First-principles data

With r2SCAN+rVV10, we obtain for tetragonal K2BaSnTe4 (I-42m, tetragonal) a density of 4.77 g cm⁻³, an energy relative to the most stable decomposition products of 2 meV per atom and an E_coh per atom of 3.35 eV per atom. In the lab, K2BaSnTe4 (cubic) shows a density of 4.745 g/cm³ (single crystal, calculated from X-ray cell).
Calculations on rhombohedral LiMn2FeO6 (R3, rhombohedral) with r2SCAN+U yield a density of 4.83 g cm⁻³ and an energy relative to the most stable decomposition products of 66 meV per atom.
With r²SCAN, we obtain for cubic Na2Pb2O3 (I213, cubic) a density of 6.97 g cm⁻³ and an E_coh per atom of 3.69 eV per atom.
Calculations on wolframite-type magnesium tungstate with r2SCAN+rVV10 yield a density of 6.96 g cm⁻³, an energy relative to the most stable decomposition products of -110 meV per atom and an E_coh per atom of 6.30 eV per atom. Experimentally, MgWO4 (P2/c) has a density of 6.89 g/cm³.
Calculations on tetragonal MoBeB (I41md, tetragonal) with r²SCAN yield a density of 6.89 g cm⁻³, an energy relative to the most stable decomposition products of 36 meV per atom, an E_coh per atom of 5.57 eV per atom and an electronic density of states at the Fermi level N(EF) of 0.37 per eV per atom.
Calculations on orthorhombic LaPdGa2 (Cmcm, orthorhombic) with r²SCAN yield a density of 7.88 g cm⁻³, an energy relative to the most stable decomposition products of 53 meV per atom, an E_coh per atom of 4.23 eV per atom and an electronic density of states at the Fermi level N(EF) of 0.63 per eV per atom.
Calculations on TlNdS2 (Fd-3m) with r2SCAN+rVV10 yield a density of 6.24 g cm⁻³ and an energy relative to the most stable decomposition products of 25 meV per atom.
With r2SCAN+rVV10, we obtain for rhombohedral La2Ge2Se (R-3m, rhombohedral) a density of 6.49 g cm⁻³, an energy relative to the most stable decomposition products of 5 meV per atom, an E_coh per atom of 5.25 eV per atom and an electronic density of states at the Fermi level N(EF) of 0.39 per eV per atom.
Calculations on tetragonal LiSrH2Br (P4/nmm, tetragonal) with GGA-PBEsol yield a density of 3.22 g cm⁻³.
Calculations on orthorhombic WNiIr2 (Cmcm, orthorhombic) with GGA-PBEsol yield a density of 19.29 g cm⁻³ and an electronic density of states at the Fermi level N(EF) of 0.96 per eV per atom.
With r2SCAN+D4, we obtain for Hg2MoO4·H2O (P-1) a density of 6.62 g cm⁻³.
Calculations on rhombohedral BiClF2 (R3m, rhombohedral) with r2SCAN+rVV10 yield a density of 6.48 g cm⁻³, an energy relative to the most stable decomposition products of 36 meV per atom and an E_coh per atom of 3.53 eV per atom.
With r²SCAN, we obtain for tetragonal KLi(NO3)2 (P-4, tetragonal) a density of 1.96 g cm⁻³, an energy relative to the most stable decomposition products of 54 meV per atom and an E_coh per atom of 3.89 eV per atom.
Calculations on triclinic Th3Si(P2O7)4 (P1, triclinic) with r²SCAN yield a density of 4.09 g cm⁻³ and an E_coh per atom of 6.06 eV per atom.
Calculations on monoclinic Na2TiS3 (C2/m, monoclinic) with r2SCAN+rVV10 yield a density of 2.74 g cm⁻³, an energy relative to the most stable decomposition products of -45 meV per atom and an E_coh per atom of 4.25 eV per atom.
With r²SCAN, we obtain for CsCl-type ScRu a density of 7.45 g cm⁻³, an E_coh per atom of 5.72 eV per atom and an electronic density of states at the Fermi level N(EF) of 0.76 per eV per atom. Measurements on it find a density of 7.4 g/cm³ (B2).